r2SCAN+U run on trigonal Ba2FeO6Ti [P3m1, #156] finished: logarithmic volume derivative of the magnetic moment = 0.45, bulk modulus (K) = 135 GPa
DFT (r2SCAN) run on monoclinic AlIn3La3 [C2/m, #12] finished: logarithmic volume derivative of the magnetic moment = 0.73, bulk modulus (K) = 53.3 GPa
DFT (r2SCAN) run on tetragonal Pt4Sc4Y5 [I4/m, #87] finished: logarithmic volume derivative of the magnetic moment = 2.02, bulk modulus (K) = 83.8 GPa
DFT (r2SCAN) run on tetragonal NbScTi [P4/nmm, #129] finished: logarithmic volume derivative of the magnetic moment = 2.12, bulk modulus (K) = 86.7 GPa
DFT (r2SCAN) run on cubic Mn4SnTi [F-43m, #216] finished: logarithmic volume derivative of the magnetic moment = 2.25, bulk modulus (K) = 52.9 GPa
DFT (r2SCAN) run on V4Ir5Al [P4/mmm] finished: logarithmic volume derivative of the magnetic moment = 4.50, bulk modulus (K) = 268 GPa
DFT (r2SCAN) run on A-site-ordered perovskite Cu3NaO12V4 finished: logarithmic volume derivative of the magnetic moment = 2.01, bulk modulus (K) = 238 GPa
r2SCAN+rVV10 run on Ba2MnS4 [I4/mmm] finished: logarithmic volume derivative of the magnetic moment = 0.76, bulk modulus (K) = 53.9 GPa
DFT (r2SCAN) run on cubic Co3NTa3 [Fd-3m, #227] finished: logarithmic volume derivative of the magnetic moment = 1.79, bulk modulus (K) = 240 GPa
r2SCAN+rVV10 run on BaSr3Pd [Cmc21] finished: logarithmic volume derivative of the magnetic moment = -0.52, bulk modulus (K) = 14.8 GPa
DFT (r2SCAN) run on V6FePd [Pm-3] finished: logarithmic volume derivative of the magnetic moment = 3.71, bulk modulus (K) = 199 GPa
DFT (r2SCAN) run on orthorhombic FeMn5Ta6 [Immm, #71] finished: logarithmic volume derivative of the magnetic moment = 3.45, bulk modulus (K) = 246 GPa
DFT (r2SCAN) run on tetragonal AlV3 [P4/mmm, #123] finished: logarithmic volume derivative of the magnetic moment = 2.29, bulk modulus (K) = 138 GPa
DFT (r2SCAN) run on YCo3Ga2 [P6/mmm] finished: logarithmic volume derivative of the magnetic moment = 1.39, bulk modulus (K) = 130 GPa
DFT (r2SCAN) run on tetragonal Ni6SeSnTe [I4mm, #107] finished: logarithmic volume derivative of the magnetic moment = 4.85, bulk modulus (K) = 129 GPa
DFT (r2SCAN) run on tetragonal AgCr2Pd9 [P4/mmm, #123] finished: logarithmic volume derivative of the magnetic moment = 0.58, bulk modulus (K) = 165 GPa
r2SCAN+rVV10 run on TlGdS2 [R-3m] finished: logarithmic volume derivative of the magnetic moment = 0.00, bulk modulus (K) = 51.2 GPa
DFT (r2SCAN) run on tetragonal GeRh2V [I4/mmm, #139] finished: logarithmic volume derivative of the magnetic moment = 1.15, bulk modulus (K) = 224 GPa
DFT (r2SCAN) run on NiRuAs4 [P2/m] finished: logarithmic volume derivative of the magnetic moment = 3.78, bulk modulus (K) = 126 GPa
DFT (r2SCAN) run on tetragonal Co2GeLa2Si [P4mm, #99] finished: logarithmic volume derivative of the magnetic moment = 0.57, bulk modulus (K) = 53.0 GPa
DFT (r2SCAN) run on tetragonal AuNPdSr2 [P4/mmm, #123] finished: logarithmic volume derivative of the magnetic moment = 1.31, bulk modulus (K) = 65.0 GPa
DFT (r2SCAN) run on Ni9Pt2Sb [P4/mmm] finished: logarithmic volume derivative of the magnetic moment = 2.15, bulk modulus (K) = 204 GPa
DFT (r2SCAN) run on tetragonal Cu4In2TiZn [P4/mmm, #123] finished: logarithmic volume derivative of the magnetic moment = 4.41, bulk modulus (K) = 119 GPa
DFT (r2SCAN) run on ZrTi3Zn4 [P4/mmm] finished: logarithmic volume derivative of the magnetic moment = 9.79, bulk modulus (K) = 113 GPa
DFT (r2SCAN) run on rhombohedral CoPd5 [R32, #155] finished: logarithmic volume derivative of the magnetic moment = -0.11, bulk modulus (K) = 176 GPa
DFT (r2SCAN) run on orthorhombic C2FeGd [Amm2, #38] finished: logarithmic volume derivative of the magnetic moment = 0.38, bulk modulus (K) = 139 GPa
DFT (r2SCAN) run on monoclinic InIr2Sr8 [C2/m, #12] finished: logarithmic volume derivative of the magnetic moment = -0.07, bulk modulus (K) = 25.7 GPa
DFT (r2SCAN) run on orthorhombic TiZn6Zr5 [Cmmm, #65] finished: logarithmic volume derivative of the magnetic moment = 16.7, bulk modulus (K) = 112 GPa
DFT (r2SCAN) run on cubic Mn2NbV [Fm-3m, #225] finished: logarithmic volume derivative of the magnetic moment = 2.33, bulk modulus (K) = 96.8 GPa
DFT (r2SCAN) run on rhombohedral Fe3NZn [R-3m, #166] finished: logarithmic volume derivative of the magnetic moment = 0.91, bulk modulus (K) = 166 GPa
DFT (r2SCAN) run on monoclinic As4CrV [Cm, #8] finished: logarithmic volume derivative of the magnetic moment = 3.10, bulk modulus (K) = 94.4 GPa
DFT (r2SCAN) run on Sr3TiIrO7 [I4mm] finished: logarithmic volume derivative of the magnetic moment = 1.06, bulk modulus (K) = 158 GPa